First-principles data

We ran r²SCAN+rVV10 on one Kr atom in amorphous-phase Al3O3N (at one cell's bottleneck, in a ring of 5 Al, 2 N and 3 O atoms, centred 1.84 Å from the nearest atom of the undisturbed glass, closest contact Kr to N 2.47 Å, at the transition state) (remark: a learned potential made the glass; bonds of the glass change; a lower path may be missing) and found that its krypton partial charge from Bader analysis is -0.14 e, its maximum host-atom displacement is 0.83 angstrom and its distortion energy of the glass matrix is 2.20 eV.